DFT results

Mg$_{2}$InNbO$_{6}$ (space group R3, rhombohedral) was studied in r2SCAN, where its reciprocal of the direction-averaged inverse hole effective mass equals 1.834 m0, its arithmetic mean of the Voigt and Reuss shear moduli equals 82.37 GPa, its E$_{Hill}$ equals 211.8 GPa, its C11 equals 293.4 GPa and its C12 equals 125.6 GPa. Within PBEsol, KBiF4 (space group P4/mmm, #123) (remark: doubtful) is found to have a reciprocal of the direction-averaged inverse hole effective mass of 4.314 m0. NaAgHgSiSeTe$_{3}$ (space group P1, triclinic) was studied in HSE06 (remark: doubtful), where its reciprocal of the direction-averaged inverse hole effective mass equals 0.729 m0. Sr4SbBr5 (space group C2/m) was studied in r2SCAN, where its reciprocal of the direction-averaged inverse hole effective mass equals 0.637 m0. Within r2SCAN, Na2NbO3F (space group I4mm) is found to have a reciprocal of the direction-averaged inverse hole effective mass of 1.611 m0. Mg$_{4}$HgSTe$_{4}$ (space group R3m, rhombohedral) was studied in r2SCAN, where its reciprocal of the direction-averaged inverse hole effective mass equals 0.286 m0. Mg$_{4}$ZnCdSe$_{6}$ (space group P1, triclinic) was studied in r2SCAN, where its reciprocal of the direction-averaged inverse hole effective mass equals 0.482 m0, its arithmetic mean of the Voigt and Reuss shear moduli equals 18.59 GPa, its E$_{Hill}$ equals 49.83 GPa, its highest zone-center phonon frequency of the computed cell equals 300.7 1/cm, its energy relative to the composition-weighted average of Mg$_{2}$CdSe$_{3}$ and Mg$_{2}$ZnSe$_{3}$ in their Cc forms equals 2.807 meV atom⁻¹ and its ν (Hill average) equals 0.340. Li2RaPbSe4 (space group I-42m, #121) was studied in MS0, where its reciprocal of the direction-averaged inverse hole effective mass equals 0.886 m0.